First-principles data

orthorhombic ordered Ta0.75Nb0.25P in Imm2, (100) face, 8.2 Å film; DFT (r2SCAN); work function: 4.2 eV
orthorhombic Fe2Co5Si in Pbam, neutral Fe-site vacancy, 32-atom cell; DFT (LDA); density of states within about 0.4 eV of the Fermi level: 1.059 states/eV per atom; spin polarisation near the Fermi level: -32.36 %; net spin moment of the cell: 41.48 μB; largest spin moment on one atom: 2.535 μB
Ba3GeO in Pnma; DFT (r2SCAN); volume: 31 Å³ per atom
InSiTe3 in C2/m, sheet, 1 layer; rVV10; ionization potential: 5.3 eV
FeRh2Pt in I-4m2, (100) surface, 7.6 Å film; DFT (r2SCAN); work function: 4.9 eV
tetragonal Mg2AgAlS4 in I-42m, (100) face, 8.5 Å film; hybrid DFT (HSE06); electron affinity: 4.4 eV
monoclinic CoPdNi in C2/m, (100) face, 10.6 Å film; PBEsol+DMFT; largest lasting moment of a d shell in the paramagnet: 1.611 μB; largest instantaneous moment of a d shell: 1.879 μB; mass enhancement of the quasiparticles: 4.750
tetragonal ordered Hf0.5Zr0.5TaGe in I4mm, W on the Ta site, 1 in 10; DFT (r2SCAN); lattice constant a: 3.861 Å; lattice constant c: 14.76 Å; mean distance from the doped site to its 8 nearest neighbours: 2.726 Å; change in volume per atom: -0.469 %
wurtz-kesterite Li2ZnGeSe4, Sb on the Se site (site 3 of 4), 1 in 16; r²SCAN+rVV10; net spin moment of the cell: 1 μB; largest spin moment on one atom: 0.332 μB
monoclinic ordered Rb0.5K0.5BiO2 in C2; DFT-PBEsol; energy of formation: -1.4 eV per atom
AuGa5Te8 in P-42m, neutral Li interstitial, 28-atom cell; DFT-PBEsol; largest shift of a host atom: 0.214 Å
orthorhombic ordered Sr0.75Ca0.25FeO3 in Amm2, neutral O-site vacancy (site 5 of 5), 40-atom cell; DFT (r2SCAN); mean outward shift of the defect site's first shell of neighbours: 0.043 Å; largest shift of a host atom: 0.445 Å